GaAlIn3BP6 in Cm / r²SCAN / hole effective mass m$_{h}$* harmonically averaged over directions 0.282 mₑ
tetragonal MgFe$_{2}$MnN in P4/mmm, #123 / PBEsol / polycrystalline shear wave velocity 4.139 km s⁻¹ / Debye temperature from elastic constants 623.1 K
tetragonal TaAgN$_{2}$ in I$\bar{4}$2d, #122 / PBEsol / bulk modulus 132 GPa
tetragonal ordered SrTe$_{0.5}$S$_{0.5}$ in P4/mmm, #123 / HSE06@PBE / calculated E$_{g}$ 2.69 eV
hexagonal Pb$_{3}$AgLa$_{5}$ in P6$_{3}$/mcm, #193, Ba$_{La}$ (14-fold site), on 1 of 20 sublattice sites / HSEsol / density of electronic states g(E) within roughly 0.4 eV on either side of the Fermi level 0.695 states/eV per atom
orthorhombic VNb$_{2}$ZrN$_{4}$ in Pmm2, #25 / HSE06 / density of electronic states g(E) within roughly 0.4 eV on either side of the Fermi level 0.296 states/eV per atom
monoclinic Nb$_{4}$Ti in C2/m, #12 / r²SCAN / smallest interatomic separation 2.802 Å
monoclinic Sn$_{2}$FeLiO$_{6}$ in C2/c, #15 / r²SCAN (remark: not the ground state) / cell length a 11.42 Å / length of lattice vector b 7.660 Å / cell parameter along the c axis 5.941 Å
Pd7SnSb2 in I4/mmm, neutral Pd vacancy (8-fold site), 30-atom cell, from the pure elements / PBEsol / formation energy E$_{f}$ 1.00 eV
NbPt in Pmma, (100) surface, 4.6 Å film / HSE06 / density of electronic states g(E) within roughly 0.2 eV on either side of the Fermi level 0.979 states/eV per atom
monoclinic ordered Al$_{1.5}$Ga$_{0.5}$Se$_{2}$Te$_{0.5}$S$_{0.5}$ in Pm, #6 / PBEsol / energy relative to the composition-weighted average of Ga$_{4}$Se$_{4}$TeS and Al$_{4}$Se$_{4}$TeS in their Pmm2 forms 1.097 meV/atom
9R copper, (0001) facet, 12.4-Å-thick slab / HSEsol / calculated E$_{g}$ 0.00 eV [lab value: bulk Cu (phase not stated): band gap = 0 eV (a metal, no gap)]
HfNi2Si2 in I4/mmm, Fe substituting for Si, 1 in 10 / r2SCAN+rVV10 / density of electronic states g(E) within roughly 0.4 eV on either side of the Fermi level 0.588 states/eV per atom / spin polarization around the Fermi energy -7.01 % / net spin magnetic moment per cell 3.663 μB / largest atomic spin magnetic moment 2.749 μB
monoclinic ordered InAs$_{0.2}$Sb$_{0.8}$ in Cm, #8, In$_{Sb}$ (q = 0) (site 3 of 4), supercell size: 30 atoms, reference: pure elements / r2SCAN+rVV10 (remark: doubtful) / formation energy E$_{f}$ 1.50 eV
rhombohedral MnK$_{4}$Br$_{6}$ in R$\bar{3}$c, #167, Mn$_{Br}$ (q = 0), periodic cell with 44 atoms / r²SCAN / calculated largest spacing between adjacent energy levels near the Fermi level 1.398 eV / calculated E$_{gap}$ (HOMO-LUMO) 0.657 eV
monoclinic CdMnMg$_{2}$S$_{2}$Te$_{2}$ in Cm, #8 / TASK / calculated E$_{g}$ 2.73 eV